| compound | space group | case | functional | remark | result |
|---|---|---|---|---|---|
| U$_2$MnO$_2$Te$_2$ | P-4m2 | element: Mn | PET-OMat, harmonic (on a structure that the potential relaxed and DFT didn't) | - | MLIP-predicted lowest ω$_{opt}$(Γ) (< 0 if imaginary) 62 1/cm; maximum phonon frequency at Γ from a machine-learned interatomic potential (no NAC) 392 1/cm |
| BiAl2AsO6 | R3 | - | r2SCAN | - | calculated bandgap 3.76 eV |
| MnKHO | Cmce | - | r2SCAN+rVV10 | - | magnetic moment 0.00 μB per atom |
| TmAg4Zn | R3m | - | r2SCAN | 4f moments left out | magnetic moment 0.00 μB per atom |
| CaNiTe$_2$O$_6$ | P-1 | - | r2SCAN+U | - | density 4.73 g/cc; energy above the lowest-energy combination of other phases 67 meV per atom |
| calcium titanium fluoride (Ca$_2$TiF$_6$) | P-3m1 | - | r2SCAN | - | E$_f$ -3.89 eV/atom |
| Sn$_3$BrCl$_5$ | Amm2 | - | HSE06 | - | calculated smallest direct gap 3.63 eV |
| Be$_2$PH | R-3m | - | HSE06 | - | calculated bandgap 2.38 eV |